Simulation summary

Measurements on the (0001) surface of WSe2 (P63/mmc) find an ionisation energy of 5.3 eV ((0001) face, photoemission). Measurements on WSe2 (P63/mmc) find an electron affinity of 4 eV (n-type).
Task: estimate the r2SCAN+rVV10 result for tungsten(IV) selenide (0001) in P6$_3$/mmc, hexagonal.
Answer: electron affinity χ from a semilocal functional 3.96 eV and semi-local DFT ionization potential (IP) 4.83 eV

Q: What does DFT-r2SCAN give for a dilute Os impurity in Ta$_3$AlC in Cmcm, orthorhombic?
A: The solution energy of Os is 0.18 eV, the heat of solution of osmium at its solubility limit is 1.82 eV and the V(cell with one Os solute) − V(pristine cell) is 1.0 Å^3.

Q: What does the study of a defect (r2SCAN, against HSE06's band edges) give for interstitial Li in ZrSnO4 in Cmmm?
A: The formation energy of the defect with the Fermi level at mid-gap, under growth conditions that favour it is -0.53 eV and the interstitial formation energy at mid-gap (elemental reference) is -2.51 eV.

Task: estimate the DFT-r2SCAN result for Y$_{10}$Pb$_3$Sn$_3$ in P$\bar{6}$2m, hexagonal (remark: the magnetic order is undecided).
Answer: maximum on-site magnetic moment 0.06 μB, magnetization 0.02 T, abs((N_↑ − N_↓)/(N_↑ + N_↓)) at E$_F$ 2 % and FM stabilisation energy against the most favourable competing order 1 meV per magnetic atom

Task: estimate the r2SCAN+DMFT at 600 K with a fixed double counting, paramagnetic result for VAu$_4$ in I4/m, tetragonal (double counting: fixed, kelvin: 600).
Answer: PM-state E$_{gap}$ (DMFT) 0.0 eV, maximum single-axis long-lived local moment of the paramagnetic phase from DMFT 2.56 μB and largest DMFT instantaneous on-site magnetic moment (z component) 2.94 μB

Task: estimate the DFT-r2SCAN result for K$_2$V$_3$O$_8$ fresnoite (201) (remark: may be polar).
Answer: surface energy γ 0.53 J m-2

Task: estimate the BEEF-vdW result for La3Ni2Cu3 in Cmcm.
Answer: V/N 22.0 Å³ per atom

Q: What does DFT-r2SCAN give for cubic niobium stannide (321)?
A: The surface energy γ is 2.13 J m-2.

Task: estimate the DFT-r2SCAN result for the (012) surface of HfZrN in Pmn21.
Answer: surface energy γ 2.21 J m-2

Task: estimate the DFT-r2SCAN result for the (001) surface of Ti2SiAs3 in P-4m2.
Answer: work function Φ 5.29 eV

Q: What does the study of doping limits (r2SCAN+rVV10, against HSE06's band edges) give for BiRhTe in P2$_1$3, cubic?
A: The p-type pinning level E$_{pin}$ − E$_{VBM}$ is -0.01 eV and the n-type doping limit below the conduction band minimum is -0.77 eV.

Q: What does DFT-r2SCAN give for Co$_{10}$GaB$_3$ (100) in Fm$\bar{3}$m, cubic?
A: The surface energy γ is 2.45 J m-2.

Q: What does DFT-r2SCAN give for NaCuZrSe3 in Cmcm (no spin)?
A: The ΔE$_f$ is -1.25 eV/atom.

Task: estimate the DFT-r2SCAN result for Fe$_2$Co$_5$Si in P4/mmm, tetragonal.
Answer: shear modulus 102 GPa and elastic modulus (E) 262 GPa

Task: estimate the DFT-HSE06 result for Cu$_2$Ga$_2$SeS$_3$ in C2, monoclinic.
Answer: V/N 19.7 Å³ per atom

Task: estimate the r2SCAN+rVV10 result for CuCd$_2$GaTe$_4$ in Pmn2$_1$, orthorhombic.
Answer: calculated E$_{gap}$ 0.84 eV

Q: What does DFT-r2SCAN give for the (101) surface of Bi12In3WO28 in P1?
A: The surface energy γ is 0.55 J m-2.

Q: What does DFT-r2SCAN give for Sc$_2$CdN in P6$_3$/mmc, hexagonal?
A: The maximum on-site magnetic moment is 0.02 μB, the magnetization is 0.03 T and the abs((N_↑ − N_↓)/(N_↑ + N_↓)) at E$_F$ is 13 %.

Q: What does DFT-r2SCAN give for Sc$_3$ZnGa$_2$ in P$\bar{3}$m1, trigonal?
A: The shear modulus is 47 GPa and the elastic modulus (E) is 118 GPa.

Task: estimate the DFT-r2SCAN result for K$_2$Cd$_2$O$_3$ in P2$_1$/c, monoclinic.
Answer: mass density 4.58 g/cm³, energy above the convex hull of competing phases -1 meV per atom and cohesive energy per atom 3.04 eV/atom

Q: What does DFT-r2SCAN give for dizinc titanate in I$\bar{4}$2d, tetragonal?
A: The shear modulus is 33 GPa and the elastic modulus (E) is 92 GPa.

Task: estimate the DFT-r2SCAN result for La$_2$SbO$_2$ in I4/mmm, tetragonal.
Answer: mass density 6.21 g/cm³, energy above the convex hull of competing phases 17 meV per atom, cohesive energy per atom 6.17 eV/atom and DOS at E$_F$ 0.17 per eV per atom

Q: What does DFT-r2SCAN give for the (103) surface of CaMnFeGe2 in P4/nmm?
A: The surface energy γ is 1.04 J m-2.

Q: What does G₀W₀@r2SCAN (with r2SCAN's spin-orbit coupling added) give for rock-salt strontium monoxide in Fm$\bar{3}$m, cubic?
A: The calculated G0W0+SOC direct band gap is 5.71 eV and the calculated G₀W₀+SOC gap difference E$_g$(direct) − E$_g$(fundamental) is 0.11 eV.